Computed values

At the PBEsol ΔSCF on r²SCAN geometries level, the complex formed by a Ba-on-Hf substitution and Cu in an interstitial position in monoclinic HfO₂ (P2₁/c) (charge -3, atom: Cu with 3 O at 1.94 to 2.47 Å and 4 Hf at 2.57 to 2.78 Å, part of the defect) (remark: such values missed their lab check, which had only other elements) shows a Cu 2p core-level binding energy shift relative to substitutional Cu on the Hf site in charge state -3 of 1.97 eV.